{"formula": "Ga2TeSe", "sg": "#156", "case": "P3m1 order with 0% unlike pairs", "xc": "r2SCANh", "remark": "doubtful: it includes the strain energy of another functional's geometry", "energy per atom referenced to the P-6m2-ordered phase with 33% unlike pairs [meV atom⁻¹]": 0.747}